- KSbTe2 (R-3m): HLE17 electron band mass 0.20 m₀
- KNa2PO3S (Cm): r²SCAN+D3(BJ) electron band mass 0.43 m₀